At the r²SCAN level, ScGaSiO5 in No. 2 shows a density of 4.30 g/cc, an energy relative to competing phases of 57 meV per atom and an E_coh of 6.18 eV per atom.

At the r2SCAN+U+rVV10 level, BaNi2Fe8O13(TeO3)2 in No. 146 shows a formation energy of -1.6 eV per atom.

According to r²SCAN, MnCo2Ga8 in No. 65 has a formation energy of -0.1 eV per atom.

At the r²SCAN level, Ta3V in No. 6 (no spin) shows a formation energy of 0.0 eV per atom.